Computed values

cubic FrAlO2 (space group Fd-3m) was studied in DFT (PBEsol), where its electron band mass equals 0.26 m₀.
Within DFT (PBEsol), LiZnBiF6 (space group P3) is found to have a volume per atom of 12 Å^3/atom.
V2TiS5Te (space group P3m1) was studied in DFT (LDA) (remark: doubtful: it includes the strain energy of another functional's geometry), where its enthalpy of formation equals -1.0 eV per atom.
Within PBE0, rhombohedral Ca2BN2Br (space group R-3m) (fixed Ca2BN2Cl cell) is found to have a calculated VBM–CBM gap of 5.0 eV.
Within DFT (PBEsol), Sc6Ir3Cu2Ag (space group Immm) is found to have a N(E) within ~0.4 eV of EF of 0.604 states/eV per atom, a GH of 45.03 GPa, a Hill-averaged Young's modulus of 121.7 GPa, a highest Γ-point phonon frequency of the simulation cell of 284.1 1/cm, a formation energy referenced to the Fm-3m phases of Sc2IrCu and Sc2IrAg of 1.244 meV/atom and a VRH Poisson's ratio of 0.352.
Within DFT (r2SCAN), BaMgS2 (space group Cmcm) is found to have an enthalpy of formation of -2.1 eV per atom.
Within MACE-MPA-0 (machine-learned potential), trigonal TiTa3Nb2C6 (space group P3m1) is found to have a compression modulus of 339 GPa.
Within DFT (PBEsol), rhombohedral InAlPAs (space group R3m) (under an applied pressure of 2 GPa) is found to have a volume per atom of 23 Å^3/atom.